Simulation summary

A neutral Cu vacancy (site 1 of 2) in YBCO (YBa2Cu3O7) (26-atom cell) was studied in PBE, where its average outward breathing displacement of the defect's nearest neighbours equals 0.108 angstrom and its largest displacement of a host atom equals 0.271 angstrom.
Within r2SCAN, a neutral Cd-on-Zn antisite in tetragonal ZnCdS2 [P-4m2, No. 115] (32-atom supercell) is found to have an average outward breathing displacement of the defect's nearest neighbours of 0.173 angstrom and a largest displacement of a host atom of 0.173 angstrom.
A neutral S-on-C antisite in monoclinic Ga2CS [Cm, No. 8] (+3.6% biaxial strain in the (10-10) plane of the ordered structure, 32-atom supercell) was studied in PBEsol, where its average outward breathing displacement of the defect's nearest neighbours equals 0.379 angstrom and its largest displacement of a host atom equals 0.419 angstrom.
A neutral missing P atom in GaP (32-atom supercell) was studied in PBE, where its average outward breathing displacement of the defect's nearest neighbours equals -0.164 angstrom and its largest displacement of a host atom equals 0.164 angstrom.
A neutral Se vacancy (7-fold site) in K2Se3 [Cc] (30-atom cell) was studied in r2SCAN, where its average outward breathing displacement of the defect's nearest neighbours equals -0.307 angstrom and its largest displacement of a host atom equals 0.378 angstrom.
A neutral Ga-on-In antisite in InGaS2 [R3m] (28-atom cell) was studied in PBE+D3(BJ), where its average outward breathing displacement of the defect's nearest neighbours equals -0.148 angstrom and its largest displacement of a host atom equals 0.153 angstrom.
A neutral Ga vacancy in Mo6GaAl [Pm-3] (32-atom cell) was studied in PBEsol, where its average outward breathing displacement of the defect's nearest neighbours equals -0.050 angstrom and its largest displacement of a host atom equals 0.050 angstrom.
Within r2SCAN, a neutral missing O atom (next to 2 Ga, 1 In and 1 Zn) in orthorhombic ZnGaInO4 [Imma, No. 74] (28-atom supercell) is found to have an average outward breathing displacement of the defect's nearest neighbours of -0.073 angstrom and a largest displacement of a host atom of 0.730 angstrom.
A neutral As-on-Ag antisite in tetragonal NiAgSrAs2 [I-4m2, No. 119] (25-atom supercell at +2% (001) epitaxial strain) was studied in PBEsol, where its average outward breathing displacement of the defect's nearest neighbours equals 0.037 angstrom and its largest displacement of a host atom equals 0.479 angstrom.
A neutral Nb-on-Ta antisite (site 2 of 2) in monoclinic Nb3Ta2HfN6 [Pm, No. 6] (24-atom supercell) was studied in PBEsol, where its average outward breathing displacement of the defect's nearest neighbours equals 0.014 angstrom and its largest displacement of a host atom equals 0.015 angstrom.
Within PBEsol, a neutral Fe-on-S antisite in szomolnokite (H2FeSO5) [C2/c, No. 15] (36-atom supercell) (remark: not the ground state) is found to have an average outward breathing displacement of the defect's nearest neighbours of 0.364 angstrom and a largest displacement of a host atom of 0.457 angstrom.
A neutral missing Br atom in orthorhombic PdKCsBr4 [Pmmm, No. 47] (28-atom supercell) was studied in PBE, where its average outward breathing displacement of the defect's nearest neighbours equals 0.215 angstrom and its largest displacement of a host atom equals 0.312 angstrom.
Within r2SCAN, a neutral missing Zr atom in tetragonal Zr2TiHfO8 [I-42m, No. 121] (24-atom supercell) is found to have an average outward breathing displacement of the defect's nearest neighbours of 0.214 angstrom and a largest displacement of a host atom of 0.309 angstrom.
A neutral missing Se atom in NiAs-type NiSe (32-atom supercell) was studied in r2SCAN, where its average outward breathing displacement of the defect's nearest neighbours equals 0.159 angstrom and its largest displacement of a host atom equals 0.171 angstrom.
Within PBEsol, a neutral missing Ge atom (site 3 of 5) in monoclinic SiGe5N8 [Cc, No. 9] (28-atom supercell) is found to have an average outward breathing displacement of the defect's nearest neighbours of 0.088 angstrom and a largest displacement of a host atom of 0.287 angstrom.
Within PBE, a neutral missing Si atom in trigonal NbSi2 [P3212, No. 153] (27-atom supercell) is found to have an average outward breathing displacement of the defect's nearest neighbours of -0.025 angstrom and a largest displacement of a host atom of 0.096 angstrom.
Within PBE, a neutral Sn vacancy in Cu2HgSnS4 [I-42m] (32-atom cell) is found to have an average outward breathing displacement of the defect's nearest neighbours of -0.149 angstrom and a largest displacement of a host atom of 0.397 angstrom.
Within LDA, a neutral Hf-on-Al antisite in rhombohedral Al3AuHf2 [R-3m, No. 166] (24-atom supercell) is found to have an average outward breathing displacement of the defect's nearest neighbours of 0.061 angstrom and a largest displacement of a host atom of 0.104 angstrom.
A neutral Cd vacancy in CdHgSSe [P3m1] (36-atom cell) was studied in LDA, where its average outward breathing displacement of the defect's nearest neighbours equals -0.172 angstrom and its largest displacement of a host atom equals 0.329 angstrom.
A neutral missing Al atom (site 1 of 2) in trigonal AlGa2N3 [P3m1, No. 156] (36-atom supercell) was studied in PBE, where its average outward breathing displacement of the defect's nearest neighbours equals 0.275 angstrom and its largest displacement of a host atom equals 0.291 angstrom.
Within PBE, a neutral As-on-Ga antisite (next to 3 As and 1 P) in trigonal Ga4PAs2Sb [P3m1, No. 156] (32-atom supercell) is found to have an average outward breathing displacement of the defect's nearest neighbours of 0.103 angstrom and a largest displacement of a host atom of 0.131 angstrom.
Within PBEsol, a neutral In-on-Sc antisite (site 1 of 2) in rhombohedral GaInSc2O6 [R3, No. 146] (40-atom supercell) is found to have an average outward breathing displacement of the defect's nearest neighbours of 0.051 angstrom and a largest displacement of a host atom of 0.069 angstrom.
Within PBEsol, a neutral missing P atom (site 2 of 7) in rhombohedral In6GaP7 [R3m, No. 160] (42-atom supercell) is found to have an average outward breathing displacement of the defect's nearest neighbours of -0.316 angstrom and a largest displacement of a host atom of 0.380 angstrom.
Within PBEsol, a neutral missing P atom (site 1 of 2) in monoclinic NbTaP2 [Pc, No. 7] (32-atom supercell) is found to have an average outward breathing displacement of the defect's nearest neighbours of 0.007 angstrom and a largest displacement of a host atom of 0.047 angstrom.
A neutral missing O atom in alpha-cristobalite SiO2 [P41212, No. 92] (24-atom supercell) was studied in PBE, where its average outward breathing displacement of the defect's nearest neighbours equals -0.300 angstrom and its largest displacement of a host atom equals 0.922 angstrom.
Within PBE, a neutral N vacancy (site 5 of 8) in Ge3Si3N8 [Pm] (28-atom cell) is found to have an average outward breathing displacement of the defect's nearest neighbours of 0.138 angstrom and a largest displacement of a host atom of 0.856 angstrom.
A neutral missing Si atom in B20 RhSi (32-atom supercell) was studied in r2SCAN, where its average outward breathing displacement of the defect's nearest neighbours equals 0.043 angstrom and its largest displacement of a host atom equals 0.098 angstrom.
Within PBEsol, a neutral Co-on-Ti antisite in trigonal Co3Ti3Ge2Si [P3, No. 143] (27-atom supercell) is found to have an average outward breathing displacement of the defect's nearest neighbours of -0.034 angstrom and a largest displacement of a host atom of 0.164 angstrom.
Within PBEsol, a neutral Ge vacancy in beta-Ge3N4 [P63/m] (28-atom cell) is found to have an average outward breathing displacement of the defect's nearest neighbours of 0.022 angstrom and a largest displacement of a host atom of 0.238 angstrom.
Within rev-vdW-DF2, a neutral missing S atom (site 2 of 2) in trigonal Pt2S2SeTe [P3m1, No. 156] (24-atom supercell) is found to have an average outward breathing displacement of the defect's nearest neighbours of 0.033 angstrom and a largest displacement of a host atom of 0.142 angstrom.
Within PBEsol, a neutral Si-on-Ge antisite (site 1 of 2) in monoclinic SnGe2SiO8 [P2, No. 3] (24-atom supercell) is found to have an average outward breathing displacement of the defect's nearest neighbours of -0.074 angstrom and a largest displacement of a host atom of 0.091 angstrom.
A neutral missing S atom in orthorhombic ZnCdSSe [Pmm2, No. 25] (32-atom supercell) was studied in PBE, where its average outward breathing displacement of the defect's nearest neighbours equals -0.074 angstrom and its largest displacement of a host atom equals 0.694 angstrom.